Task: estimate the rev-vdW-DF2 result for N in place of one Si atom 4.2 Å below the Si-terminated TaSi2(10-12) surface (N relaxes off the site) (remark: this method missed its lab check on pure metals).
Answer: N-on-Si defect formation energy E_f (chemical potentials: gas-phase NH3 − 3/2 H2 for N, elemental solid for Si) 2.91 eV

Task: estimate the B2GP-PLYP-D3(BJ)//ωB97X-D3(BJ) result for the gas-phase dissociation Ge(SMe)4 → Ge(SMe)3 + SMe (remark: not checked against measurements).
Answer: 0 K bond dissociation energy 3.14 eV

Q: What does r2SCAN+rVV10 give for a single Ru adatom on Ir(111) under 1.5% of biaxial tension (remark: functionals disagree on its spin)?
A: The nearest Ir neighbor distance at the minimum-energy binding site is 2.45 angstrom, the adsorption height at the most stable site, measured from the clean surface's topmost atom is 1.79 angstrom, the Bader charge q in the most favorable site is 0.32 e, the magnitude of the adatom's Hirshfeld magnetic moment (spin only) at the lowest-energy site is 2.16 μ_B and the hcp-site energy referenced to the fcc site is -0.114 eV.

Task: estimate the rev-vdW-DF2 result for the reaction H2* → 2 H* on Ru(0001) precovered with 1.3 dmbd per nm² (1.59 nm² cell, dmbd: 2,3-dimethylbutadiene) (remark: this method missed its lab check on clean surfaces' barriers).
Answer: barrier height from the adsorbed reactant to the transition state 0.02 eV, reverse activation energy relative to the separately adsorbed products 0.75 eV and apparent activation energy relative to the gas-phase reactant -0.46 eV

Q: What does HSE06 on r2SCAN geometries give for an In atom (neighbours O at 2.06, 2.10, 2.11, 2.12 and 2.24 Å; nearest metal In at 3.19 Å; 2.28 Å from the defect) at an O vacancy (charge +1; the missing O was bonded to 4 In; nearest metals In at 2.2 Å, In at 2.2 Å, In at 2.3 Å, In at 2.3 Å and Ga at 3.8 Å) in a-InGaZnO (In:Ga:Zn = 3:1:1) (remark: not checked against measurements; a learned potential made the glass; it may ionize in a larger cell; this method's Ga and In couplings were 30 to 70% too small in two measured radicals; the isotropic part lacks core polarization; this form is never the stable one in HSE06)?
A: The A_iso(¹¹⁵In) is 79.8 MHz, the principal hyperfine parameter Aii of ¹¹⁵In (smallest in magnitude) is 75.5 MHz, the principal ¹¹⁵In hyperfine coupling constant of intermediate magnitude is 76.5 MHz and the ¹¹⁵In A-tensor principal value (largest by absolute value) is 87.4 MHz.

Q: What does ωB97M-V/C-PCM//B3LYP-D4 give for the aqueous cleavage of the Al-O bond of [Al(OH)3-OSi(OH)3]⁻ (a cluster model of a silicate of Al) by F⁻ (3 further explicit waters, etchant at 1 mol/L, a path on which the metal first binds the new group) (remark: this method missed its lab check; continuum solvation is poor at so high a charge; includes the metal's uptake of water; the metal may hold too few waters; forms with a further bridge, which can be much lower, were left out)?
A: The Gibbs free energy of the reactant complex relative to the separated reactants at 25 °C is 12.0 kJ/mol, the Gibbs energy of activation Δ‡G for TS1 measured from the isolated reactants (formation of the Al-F bond, 25 °C) is 38.2 kJ/mol, the G(intermediate) − G(separated reactants) at 25 °C (bond intact, new non-aqua ligand on the metal) is 17.8 kJ/mol, the Gibbs energy of the Al–O cleavage transition state (TS2) at 25 °C measured from the reactants at infinite separation is 47.6 kJ/mol and the product-complex free energy at 25 °C, referenced to the free reactants is 32.7 kJ/mol.

Q: What does PBEsol give for TiN (Fm-3m) (in shear on (110) along [001], other stresses relaxed) (remark: not checked against measurements; in r2SCAN an instability sets in before the peak)?
A: The shear strain (engineering) at peak stress is 42 %.

Task: estimate the HSE06 ΔSCF on r2SCAN+rVV10 geometries result for an N atom (bonded to 2 C and Zr, and to Mg of the surface; one of 3 alike) of intact adsorbed ZrCp(NMe2)3 on bare MgO(100) (coverage 0.71 per nm²) (remark: not checked against measurements; a bond of the surface opens).
Answer: N 1s binding energy shift with respect to N bound to 2 C and one Zr in gas-phase CpZr(NMe2)3 -0.60 eV

Q: What does r2SCAN+rVV10 give for the Ru monomer on W(110) with a quarter of the first-layer atoms replaced by Cu (remark: this method missed its lab check on metal adatoms; the added element's arrangement is assumed)?
A: The adatom adsorption energy, E_ads = E(slab+atom) − E(slab) − E(atom) is -6.669 eV.

Q: What does rev-vdW-DF2//r2SCAN+rVV10 give for the reaction BH3(g) → BH2* + H* (dissociative adsorption) at the two atoms of one dimer (bare Ge and bare Ge) on clean Si0.5Ge0.5(001)-(2×1) surface, pseudomorphically strained to Si (−2.0% strain) (2.36 nm² cell) (remark: r2SCAN+rVV10 missed its lab check on barriers; one random arrangement of the alloy)?
A: The activation energy with respect to the adsorbed reactant is 0.19 eV, the ΔETS with reactants at infinite separation as reference is -1.00 eV and the reverse reaction barrier is 0.14 eV.

Task: estimate the RPBE//rev-vdW-DF2 result for *Mo(HF)NF3 → *MoNF3 + *HF on β-Mo2N(001) (Mo/N-terminated) (remark: this method puts whole depositions too far uphill).
Answer: energy change of the surface reaction, each species adsorbed on its own 0.04 eV

Task: estimate the optB88-vdW//rev-vdW-DF2 result for tmeda adsorbed on Co/Si-terminated CoSi(100) precovered with 15.4 Si per nm² (1.56 nm² cell, tmeda: tetramethylethylenediamine) (remark: the same calculation in rev-vdW-DF2 missed its lab check on clean surfaces; the surface itself rearranges; an adsorbed state may be short-lived; the layer is metastable; the clean surface's cell may differ in width).
Answer: ΔE_ads relative to the clean surface (positive = weaker adsorption) 0.62 eV

Task: estimate the r²SCAN result for a Zn atom (bonded to 4 O; 3.75 Å from the defect) at interstitial H (charge -1; as H on metal; nearest metals Zn at 1.7 Å, Ga at 1.7 Å, Zn at 2.8 Å, Zn at 2.9 Å and Ga at 3.1 Å) in a-InGaZnO (In:Ga:Zn = 5:1:3) (remark: such values missed their lab check; a learned potential made the glass; usually not the lowest form at this charge; includes a lasting rearrangement of the glass).
Answer: zinc-67 quadrupolar coupling C_Q 24.4 MHz and quadrupole asymmetry parameter η 0.23

Q: What does r²SCAN give for Sb-doped 4H-SiC (P6₃mc, 1.3×10²¹ cm⁻³, 2.78% of C sites substituted) (periodic array of neutral dopants, site beside 4 Si (hexagonal), at the undoped r2SCAN lattice, site symmetry 3m, no spin-orbit coupling) (remark: not checked against measurements; another form is close in energy, and other methods may prefer it)?
A: The EF relative to the CB edge (undoped host, equal number of excess electrons, jellium countercharge) is 0.379 eV.

Q: What does HSE06 ΔSCF on r2SCAN+rVV10 geometries give for an O atom (bonded to C; one of 6 alike) of gaseous hexacarbonylchromium (Cr(CO)6) (isolated molecule)?
A: The vacuum-referenced O 1s core-level binding energy calibrated against one experimental peak is 539.91 eV and the O 1s CLS relative to O coordinated to 2 H in an isolated H2O molecule is 0.01 eV.

Task: estimate the CCSD(T)//ωB97X-D3(BJ) result for the gas-phase ligand exchange AlH(CH3)2 + AlI3 → AlH(CH3)I + Al(CH3)I2 (remark: not checked against measurements).
Answer: reaction enthalpy ΔHr (298 K) -24.4 kJ/mol

Q: What does PBEsol ΔSCF on r2SCAN geometries give for Y on Ti's site in rutile TiO2 (P42/mnm) (charge -1, atom: Ti with 6 O at 1.89 to 2.00 Å, 3.0 Å from the defect) (remark: such values missed their lab check, which had only other elements)?
A: The Ti 2p core-level shift relative to the perfect crystal is -0.24 eV.

Task: estimate the r²SCAN result for an O atom (bonded to 1 In and 2 Ga; 3.38 Å from the defect) at interstitial H (charge +1; as a hydroxyl; nearest metals In at 2.6 Å, Ga at 2.6 Å, In at 2.8 Å, In at 3.1 Å and In at 3.1 Å) in a-InGaZnO (In:Ga:Zn = 3:2:1) (remark: not checked against measurements; a learned potential made the glass; includes a lasting rearrangement of the glass; without the cell's charged background, about 0.2 eV higher per unit of positive charge; with the core hole its sign may differ).
Answer: initial-state O 1s binding energy relative to the average for oxygen in the defect-free film -0.12 eV and initial-state chemical shift of the O 1s XPS binding energy from the same atom's defect-free value -0.25 eV

Q: What does B3LYP-D4/C-PCM give for the first transition state in the aqueous cleavage of the Si-Si bond of Si(OH)3-SiH3 (a cluster model of silicon) by NH2O⁻ (3 further explicit waters, etchant at 1 mol/L, associative path; at this point: Si-O forms)?
A: The Si-Si bond distance (bond to the leaving group) is 2.332 angstrom, the absolute value of the imaginary frequency is 82 cm-1, the incipient Si–O bond length is 2.211 angstrom and the angle between the forming bond and the leaving-group bond is 78 °.

Q: What does B2GP-PLYP-D3(BJ)//ωB97X-D3(BJ) give for the gas-phase dissociative electron attachment e⁻ + c-C4H6F2 → C4H5F2 (SMILES FC1(F)[CH]CC1) + H⁻ (parent molecule: 1,1-difluorocyclobutane) (remark: not checked against measurements)?
A: The thermodynamic threshold energy at 0 K is 3.71 eV.

Task: estimate the r2SCAN+rVV10//rev-vdW-DF2 result for the reaction H2O* + Br* → HBr* + OH* on Mo(321) (remark: the same calculation in rev-vdW-DF2 missed its lab check).
Answer: activation barrier from reactants adsorbed at infinite separation 1.20 eV

Task: estimate the RPBE ΔSCF on r2SCAN+rVV10 geometries result for a Zn atom (bonded to 2 C) of gaseous diisopropylzinc (Zn(iPr)2) (isolated molecule) (remark: its lab check passed, but lacked some of these elements).
Answer: core-level Zn 2p3/2 binding-energy shift (relative to Zn bonded to 2 C in gaseous ZnMe2) -0.46 eV

Task: estimate the r²SCAN result for O on As's site next to a vacancy of Ga in zinc-blende GaAs (F-43m) (charge -2) (remark: such values missed their lab check; one k-point can split like atoms by about 0.3 eV).
Answer: initial-state As 3d core-level binding-energy shift relative to the perfect crystal, averaged over 3 atoms 3.0 Å from the defect center -1.15 eV and initial-state As 3d core-level binding-energy shift relative to the perfect crystal, averaged over 3 atoms 4.8 Å from the defect center -0.30 eV

Q: What does r2SCAN + T-matrix and Boltzmann transport give for a hydrogen interstitial (H_i) in wurtzite AlN (charge -1, no free-carrier scattering, 1e20 defects/cm³) (remark: this method missed its lab check on dopants that give free carriers; the defect's scattering is probably a little low)?
A: The in-plane (⊥ c) lattice thermal conductivity at 300 K is 271 W/mK and the c-axis lattice thermal conductivity κL at 300 K is 258 W/mK.

Q: What does rev-vdW-DF2 give for OH on Si-terminated h-MoSi2(10-11)?
A: The shortest adsorbate-to-substrate O–Si bond distance is 1.75 angstrom, the shortest adsorbate-to-substrate O–Mo bond distance is 2.31 angstrom and the O-H bond length of the adsorbed species is 0.98 angstrom.

Task: estimate the ωB97M-V/SMD//B3LYP-D4 result for the second transition state in the aqueous cleavage of the Si-N bond of SiH(NH2)2-NHSiH3 (a cluster model of hydrogen-rich nitride or polysilazane) by H3PO4 (3 further explicit waters, etchant at 1 mol/L, associative path; at this point: 2 H transfers).
Answer: bond order (Wiberg) of the Si–N linkage to the departing fragment 0.79, central Si atomic charge (IAO) 1.51 e and IAO atomic charge on the departing N atom -1.17 e

Task: estimate the r2SCAN+rVV10 result for the reaction O-H* + Ru(dmpd)2 → O-Ru(dmpd)* + Hdmpd (Ru(dmpd)2 = bis(2,4-dimethylpentadienyl)ruthenium) at a full inhibitor layer of bis(dimethylamino)dimethylsilane (bound by SiMe2(NMe2)2 + H* → SiC4H12N* + C2H7N; 0.7 per nm²) on methylated amorphous SiO2 with 2.8 × 10¹⁴ Si-CH3/cm² and 1.4 × 10¹⁴ OH/cm² (SiOCH model) (1.45 nm² cell) (remark: not checked against measurements; one patch of a glass that a learned potential made; the slab may have a lower form).
Answer: ΔE_rxn (separated reactants → adsorbed products) 1.76 eV and reaction energy to the fully separated products, referenced to the separated reactants 1.48 eV

Task: estimate the PBEsol result for rutile-phase TiO2 ((110) film strained 50% of the way to the lattice of MoO2, space group Imma) (remark: not checked against measurements).
Answer: strain energy E_strain relative to the zero-stress cell 39.2 meV per formula unit, avg. in-plane stress (tensile +, compressive −) -3.1 GPa, film in-plane strain set through the basal cell parameter (positive in tension) 2.75 % and film in-plane strain set through cell parameter c (positive in tension) -2.82 %

Q: What does PBEsol give for a fluorine interstitial (F_i) in Mo3Al (Pm-3n, #223) (remark: not checked against measurements)?
A: The ΔEf relative to the most stable F site (Mo-rich limit set by E_f = 0 for a native defect) is 0.48 eV, the ΔEf relative to the most stable F site (Al-rich limit set by E_f = 0 for a native defect) is 0.24 eV and the formation energy relative to the most stable F site, at the midpoint of the chemical potential range is 0.00 eV.

Q: What does HSE06 give for a germanium vacancy (V_Ge) in alpha-quartz GeO2 (P3_121, #152) (charge -3, spin 1/2, about C1 symmetry, nucleus: O with 1 Ge at 1.77 Å, with the most spin) (remark: this charge is never the stable one)?
A: The p-orbital spin population in the atom's PAW sphere is 0.747 electrons.

Task: estimate the r2SCAN+rVV10 result for the reaction Zr(C2H5)* + F* + C2H6(g) → Zr(C2H5)2* + HF(g) at the added Zr atom (originally bonded to 6 F) on β-ZrF4(100) with one extra ZrF4 unit (1.54 nm² cell) (remark: not checked against measurements).
Answer: reaction energy of ligand uptake 2.31 eV

Q: What does r²SCAN give for Al0.75Sc0.25N with 8.33% cation-site La doping in the layered-hexagonal (h-BN-type) phase, layers held planar (clamped to the wurtzite phase's (0001) plane at +2% biaxial strain, one quasi-random Al32Sc12La4N48 cell) (remark: not checked against measurements)?
A: The lattice parameter a is 3.362 angstrom and the lattice constant c is 4.597 angstrom.